Computed values

At the r2SCAN+U level, CeVO4 (space group I41/amd) shows a maximum spin moment within an atomic sphere of 0.91 μ_B. According to r2SCAN shifted to the HSE06 gap, InBiCa₂O₆ (space group R3̄) has an ordinary refractive index at 589 nm of 2.20 and a refractive index n in the crystallographic c direction at λ = 589 nm of 2.24. According to r2SCAN meta-GGA, Al₃IrY₂ (space group P6₃/mmc) has a d_NN(Ir–Al) of 2.67 Å and a d_NN(Y–Al) of 3.10 Å. According to r2SCAN meta-GGA, ZnHf₂ScN (space group P4/mmm) has an electric field gradient V_zz at Sc of -6.90 ×10²¹ V/m², a Sc-site field-gradient asymmetry parameter of 0.00, a Sc quadrupolar coupling magnitude of 36.7 MHz, a highest nuclear quadrupole resonance frequency of scandium of 7.86 MHz, an electric field gradient V_zz at Hf of -42.3 ×10²¹ V/m² and a Hf-site field-gradient asymmetry parameter of 0.30. At the r2SCAN meta-GGA level, AuCu₄Zr (space group F4̄3m) shows a formation enthalpy of -0.29 eV/atom. At the r2SCAN shifted to the HSE06 gap level, Cu₅AgF₁₂ (space group P1̄) shows a principal refractive index at 589 nm (axis inclined 33° to c) of 1.70, a principal refractive index at 589 nm (38° from b) of 1.89 and a 589 nm refractive index along an indicatrix axis inclined at 43° to a of 1.98. According to r2SCAN meta-GGA, Zr₂MnN₃ (space group Immm) has an electronic DOS at the Fermi energy of 0.28 per eV per atom. At the r2SCAN meta-GGA level, Cr₂AgK₃O₈ (space group P3̄m1) shows a mean Bader atomic volume of potassium of 19.0 Å³, a mean Bader atomic volume of silver of 17.1 Å³, a mean Bader atomic volume of chromium of 7.2 Å³ and a mean Bader atomic volume of oxygen of 16.5 Å³.